First-principles data

Within HSE06 hybrid DFT, RbCsMgBr3Cl in Imm2, no. 44 (remark: doubtful: it includes the strain energy of another functional's geometry) is found to have a formation energy referenced to the I4mm phases of RbCsMgCl4 and RbCsMgBr4 of -5.940 meV atom⁻¹.
RbCsMgBr2Cl2 in I4mm, no. 107 was studied in HSE06 hybrid DFT (remark: doubtful: it includes the strain energy of another functional's geometry), where its formation energy referenced to the I4mm phases of RbCsMgCl4 and RbCsMgBr4 equals -16.30 meV atom⁻¹.